First-principles data

At the r2SCAN+rVV10 level, the reaction O-Si(nPr)(OMe)2* + H → O-Si(OMe)2* + C3H8 (ligand's removal by a hydrogen atom; following O-H* + Si(nPr)(OMe)3 → O-Si(nPr)(OMe)2* + MeOH; the grafted Si is bonded to one O of the surface) on α-cristobalite SiO2(101) surface with a single-silanol density of 4.9 nm⁻² (surface cell area 1.63 nm²) (remark: not checked against measurements) shows an adsorption energy before reaction (negative if bound) of -0.04 eV, a net reaction energy including product desorption, from separated reactants to separated products of -0.40 eV, a pre-desorption reaction energy, from separated reactants to adsorbed products of -0.71 eV and an E_des of the gaseous product of 0.32 eV. At the HSE06-D3(BJ)//r2SCAN+rVV10 with a CCSD(T) cluster correction level, the etch step (*Si)(*SiH)2SiH + H2(g) → (*SiH)2SiH2 + *SiH (H2 breaking the Si-Si back bond) on Si(110), with one H on each top Si atom (1.25 nm² cell) (remark: not checked against measurements) shows a reactant adsorption energy (negative if bound) of -0.05 eV and a reaction energy ΔE_r (product relative to isolated reactants) of 0.42 eV. According to ωB97M-V//r2SCAN+rVV10, the reaction NH3(g) → NH2* + H* (dissociative adsorption) at the two atoms of one dimer (bare Ge and bare Ge) on otherwise hydrogen-terminated Si(001) 2x1 surface (surface cell area 2.36 nm²) (remark: not checked against measurements) has an adsorption energy before reaction (negative if bound) of -1.23 eV and a ΔE_rxn from the separated reactants to the product of -1.34 eV. At the ωB97M-V//r2SCAN+rVV10 level, the reaction O-H* + HfCl4 → O-HfCl3* + HCl (first ligand exchange) on Ge(100)-(2×1) with one OH and one H per dimer, all OH on the same side of the dimer row (surface cell area 1.28 nm²) (remark: not checked against measurements) shows an adsorption energy before reaction (negative if bound) of -1.87 eV, a net reaction energy including product desorption, from separated reactants to separated products of -0.87 eV, a pre-desorption reaction energy, from separated reactants to adsorbed products of -0.96 eV and an E_des of the gaseous product of 0.09 eV. At the rev-vdW-DF2//r2SCAN+rVV10 level, the reaction In(CH3)3(g) + H* → In(CH3)2* + CH4(g) (exchange with a surface group; the molecule's C atom bonds to the surface group's H atom, and the rest of the molecule stays on the surface) at a surface N atom on hydrogen-covered GaN(000-1) (0.75 ML H coverage, 1.05 nm² surface cell) (remark: not checked against measurements) shows an adsorption energy before reaction (negative if bound) of -1.53 eV, a net reaction energy including product desorption, from separated reactants to separated products of -1.16 eV, a pre-desorption reaction energy, from separated reactants to adsorbed products of -1.34 eV and an E_des of the gaseous product of 0.18 eV.